Calculated properties

* La4ZnAg5 [Amm2]: DFT-r2SCAN near-Fermi-level density of states (DOS, window half-width ≈ 0.2 eV) 0.759 states/eV per atom, GH 15.71 GPa, polycrystalline Young's modulus (Hill) 42.77 GPa, VRH Poisson's ratio 0.361, isotropic aggregate VP 3.120 km s⁻¹, aggregate shear-wave velocity VS 1.455 km s⁻¹
* KGa6 [Pm-3m]: DFT (LDA) near-Fermi-level density of states (DOS, window half-width ≈ 0.2 eV) 0.389 states/eV per atom
* rock-salt tantalum carbide: WC near-Fermi-level density of states (DOS, window half-width ≈ 0.2 eV) 0.317 states/eV per atom, avg. Fermi velocity vF 9.435 10⁵ m/s
* A15 V3Al, +1.5% biaxial strain in the (001) plane, other dimensions held: LDA (VWN) near-Fermi-level density of states (DOS, window half-width ≈ 0.2 eV) 1.948 states/eV per atom
* NiCo2Cu2Al [Imm2]: HSEsol near-Fermi-level density of states (DOS, window half-width ≈ 0.2 eV) 0.358 states/eV per atom, spin polarization near EF -18.48 %, largest local spin magnetic moment μ_spin 2.149 Bohr magnetons
* Au3Mg4 [I4/mmm]: DFT-PBEsol near-Fermi-level density of states (DOS, window half-width ≈ 0.2 eV) 0.281 states/eV per atom
* TiIrRhAl [I-4m2]: DFT-HSE06 near-Fermi-level density of states (DOS, window half-width ≈ 0.2 eV) 0.198 states/eV per atom, avg. Fermi velocity vF 8.210 10⁵ m/s
* Ti2NbMn3 [P4/mmm], -2.25% uniaxial strain along [001]: MS-B86bl (remark: doubtful: the k-mesh, or the interpolation on it, may be too coarse) near-Fermi-level density of states (DOS, window half-width ≈ 0.2 eV) 0.969 states/eV per atom
* ScPt5P [P4/mmm]: DFT (LDA) near-Fermi-level density of states (DOS, window half-width ≈ 0.2 eV) 0.218 states/eV per atom
* Pt3Al [Pm-3m]: DFT-PBEsol near-Fermi-level density of states (DOS, window half-width ≈ 0.2 eV) 0.655 states/eV per atom, avg. Fermi velocity vF 3.876 10⁵ m/s
* TaAlF5 [Immm]: DFT-r2SCAN (remark: doubtful: a missing or small moment may come from starting with too little spin, or none) near-Fermi-level density of states (DOS, window half-width ≈ 0.2 eV) 1.211 states/eV per atom
* TiCoPtAl [Pmma], +1.5% uniaxial strain along [010]: vdW-DF-C09 near-Fermi-level density of states (DOS, window half-width ≈ 0.2 eV) 0.713 states/eV per atom
* Mg2Co3Ga [R-3m]: DFT-HSE06 near-Fermi-level density of states (DOS, window half-width ≈ 0.2 eV) 0.201 states/eV per atom, spin polarization near EF 32.02 %, largest local spin magnetic moment μ_spin 2.019 Bohr magnetons
* Fe4Pt4Ni [I4/mmm], at 4 GPa: HSE12 near-Fermi-level density of states (DOS, window half-width ≈ 0.2 eV) 0.304 states/eV per atom, spin polarization near EF -41.53 %, largest local spin magnetic moment μ_spin 3.486 Bohr magnetons
* NiAlSn [I4mm]: DFT (LDA) near-Fermi-level density of states (DOS, window half-width ≈ 0.2 eV) 0.524 states/eV per atom, avg. Fermi velocity vF 7.452 10⁵ m/s
* In3B2N5 [C2/m]: DFT-PBEsol near-Fermi-level density of states (DOS, window half-width ≈ 0.2 eV) 0.092 states/eV per atom
* MgYCu2 [P6_3/mmc], at 10 GPa: DFT-PBEsol near-Fermi-level density of states (DOS, window half-width ≈ 0.2 eV) 0.713 states/eV per atom
* Lu2BiO2 [I4/mmm], at 8 GPa: DFT-r2SCAN near-Fermi-level density of states (DOS, window half-width ≈ 0.2 eV) 0.105 states/eV per atom
* LaAu2Li2 [I4/mmm], +1.6% biaxial strain in the (001) plane: DFT-HSE06 near-Fermi-level density of states (DOS, window half-width ≈ 0.2 eV) 0.457 states/eV per atom
* AgSn [R-3m]: DFT-r2SCAN near-Fermi-level density of states (DOS, window half-width ≈ 0.2 eV) 0.318 states/eV per atom, avg. Fermi velocity vF 13.16 10⁵ m/s, energy per atom referenced to the CsCl-type structure -81.61 meV/atom
* MgRh4CoGa2 [P4/mmm], +1.2% shear strain between [001] and [110]: DFT-r2SCAN near-Fermi-level density of states (DOS, window half-width ≈ 0.2 eV) 0.268 states/eV per atom, spin polarization near EF -20.74 %, largest local spin magnetic moment μ_spin 2.293 Bohr magnetons, τ_shear 1.329 GPa
* Ti2CoAl5 [P4/mmm], at 1.5 GPa: DFT-PBEsol near-Fermi-level density of states (DOS, window half-width ≈ 0.2 eV) 0.605 states/eV per atom, spin polarization near EF -21.20 %, largest local spin magnetic moment μ_spin 0.761 Bohr magnetons, magnetocrystalline anisotropy energy E_MCA (positive favors an easy axis) 0.005 meV/atom, Ku 0.053 MJ/m³, orbital moment m_orb of the most strongly magnetic element 0.045 Bohr magnetons
* CoIr4Zn [P4/mmm]: PBEsol+SOC near-Fermi-level density of states (DOS, window half-width ≈ 0.2 eV) 0.970 states/eV per atom, largest local spin magnetic moment μ_spin 1.231 Bohr magnetons, maximum absolute site-resolved orbital moment m_orb 0.082 Bohr magnetons
* Cu7Cd [Fm-3m]: DFT-PBEsol near-Fermi-level density of states (DOS, window half-width ≈ 0.2 eV) 0.312 states/eV per atom, GH 40.05 GPa, polycrystalline Young's modulus (Hill) 110.1 GPa, C11 171.3 GPa, C12 134.9 GPa, C44 67.34 GPa